Computed values

## LaNiSb (P63/mmc), biaxial ε∥ = +3.6%, (10-10) plane
DFT-r2SCAN results
DOS near EF (about ±0.2 eV): 0.508 states/eV per atom
strain energy: 18.56 meV per atom
mean in-plane stress (negative in compression): 3.529 GPa

## Ta7V (R-3m)
DFT-PBEsol results
DOS near EF (about ±0.2 eV): 1.376 states/eV per atom

## PuIr3B2 (P6/mmm), +2.4% (0001) biaxial strain, out-of-plane dimension fixed
DFT-PBEsol results
DOS near EF (about ±0.2 eV): 1.088 states/eV per atom
spin polarisation in the vicinity of the Fermi level: 88.50 %
maximum spin magnetic moment on a single atom: 4.856 μ_B
strain energy: 26.69 meV per atom
mean in-plane stress (negative in compression): 12.70 GPa

## ZnO2 (P42/mnm)
DFT-PBEsol results
DOS near EF (about ±0.2 eV): 0.931 states/eV per atom
Hill shear modulus: 24.10 GPa
Young's modulus (Voigt–Reuss–Hill average): 67.72 GPa
energy relative to the Pa-3 phase: 522.4 meV per atom
Voigt-Reuss-Hill Poisson ratio ν_VRH: 0.405

## VReFe4 (F-43m), biaxial ε∥ = +2%, (001) plane
DFT (LDA) results
DOS near EF (about ±0.2 eV): 1.349 states/eV per atom
spin polarisation in the vicinity of the Fermi level: 25.82 %
maximum spin magnetic moment on a single atom: 0.872 μ_B
MAE (positive for easy axis): 0.001 meV per atom
magnetocrystalline anisotropy energy per unit volume (positive values favor an easy axis): 0.018 MJ/m³
local orbital moment on the most magnetic species: 0.024 μ_B

## cadmium monoxide (CdO) (Pm-3m)
DFT (LDA) results
DOS near EF (about ±0.2 eV): 0.249 states/eV per atom
mean magnitude of the group velocity on the Fermi surface: 1.645 10⁵ m/s

## CuBi (Pmma), +2% biaxial strain in the (001) plane, other dimensions held
rev-vdW-DF2 results
remark: doubtful
DOS near EF (about ±0.2 eV): 0.369 states/eV per atom

## HfNiGe2 (Pmn21), biaxial ε∥ = -3%, (100) plane
DFT-PBEsol results
DOS near EF (about ±0.2 eV): 0.341 states/eV per atom
strain energy: 15.54 meV per atom
mean in-plane stress (negative in compression): -4.858 GPa